* N adatom on Ru(0001) already carrying 5.9 NH species/nm², 1.02 nm² of surface per periodic cell: rev-vdW-DF2 shortest N–Ru bond length between adsorbate and surface 1.89 Å